DFT results

Formula & Case & Method & Remark & Result \\
\hline
near-interface O vacancy complexed with 2 H atoms at Al2O3/GaN(0001) & 2.7 Å inside the a-Al2O3 layer, measured from interface 1 with the Ga-face (0001) of GaN & HSE06 hybrid DFT & one site in one model; the passivant doesn't stay bonded at the defect; includes a wider rearrangement of the stack; this method missed its lab check & (+4/+2) charge transition level above the VBM of GaN 1.32 eV \\
interstitial H near the Si3N4/GaN(1-100) interface & 1.3 Å from interface 2 in a-Si3N4, bonded to 1 N for q = +1 and to 1 Si for q = -1 & HISS & one site in one model; one charge is only metastable; its depth differs with its charge; the same calculation in HSE06 missed its lab check & (+1/-1) charge transition level above the VBM of GaN 4.24 eV \\